DFT results

According to vdW-DF, tin incorporated on the molybdenum sublattice (Sn_Mo) in MoO3-II (1 in 8) (remark: doubtful: it includes the strain energy of another functional's geometry) has a substitution energy of 6.75 eV. At the DFT-r2SCAN level, the (010) surface of BaC2 in C2/c (7.1 Å film) (remark: doubtful: the cells may differ in a second way, such as a distortion that only some of them made, so their differences needn't come from the stated change) shows an ionization potential of 4.13 eV. At the DFT-HSE06 level, a neutral C vacancy in Ta2CN in P-3m1 (32-atom cell, from the pure elements) (remark: doubtful: it includes the strain energy of another functional's geometry) shows a defect formation enthalpy ΔH_f of 1.60 eV. According to HISS+SOC, Sb2OS2 in Cmc2_1 has a theoretical E_g^dir of 1.226 eV. At the TM level, titanium incorporated on the zirconium sublattice (Ti_Zr) in HfZrAg in I4mm (1 in 9) (remark: doubtful: it includes the strain energy of another functional's geometry) shows a substitution energy of 0.27 eV. At the MACE-MPA-0 (machine-learned potential) level, silver incorporated on the rhodium sublattice (Ag_Rh) in HfZrMoRh in F-43m (1 in 8) shows a substitution energy of 1.95 eV. At the TASK level, a freestanding sheet of At2Br in C2 (1 layer) shows an electron affinity (EA) of 4.57 eV. At the DFT-PBEsol level, Zr2GeSiO8 in P2/m shows a harmonic average of the effective mass of holes over crystal directions of 1.762 m0 and a highest Γ-point phonon frequency of the simulation cell of 841.4 cm-1. At the TM level, the (010) surface of In2Al3PAs4 in Cm (4.1 Å film) shows an electron affinity (EA) of 3.57 eV. At the LC-ωPBE level, neutral interstitial copper (Cu_i) in Rb2CuF5 in P4/mmm (32-atom cell) shows a theoretical gap between the highest occupied and lowest unoccupied levels of 7.847 eV, a total spin magnetic moment of the cell of 1 Bohr magnetons and a maximum local spin moment of 1.291 Bohr magnetons. At the DFT-r2SCAN level, MgNi2Al in Fm-3m shows a lattice parameter along the a axis of 5.856 angstrom, a density ρ of 5.580 g cm⁻³, an avg. NN distance r_NN of 2.536 angstrom and a minimum distance between any two atoms of 2.536 angstrom. According to HISS+SOC, the (10-11) surface of Hf2CN4 in P-3m1 (5.7 Å film) has a theoretical VBM–CBM gap of 4.44 eV.